Calculated properties

Q: What does PBEsol give for Tl$_3$MnCl$_5$ (space group I4/mcm)?
A: The wavenumber of the lowest-lying optical phonon at the Brillouin zone centre (negative if imaginary) is -36.47 cm-1.

Task: estimate the PBEsol result for Fe$_4$Ag$_3$Pt$_2$ (space group Imm2).
Answer: density ρ 12.25 g cm⁻³, mean nearest-neighbour (NN) spacing 2.548 Å, unit-cell edge length a 3.860 Å, unit-cell edge length b 8.096 Å, lattice parameter c 8.127 Å and mean distance d$_{avg}$ of the 12 nearest atoms from the Ag site 2.760 Å

Task: estimate the LDA result for V$_3$Cr$_4$ (space group R-3) (2.5 GPa).
Answer: density of states within about 0.4 eV of the Fermi energy 0.856 states/eV per atom

Q: What does r²SCAN give for Mg$_2$BeCd$_3$Se$_6$ (space group P3m1)?
A: The ΔE$_f$ is -0.96 eV atom⁻¹.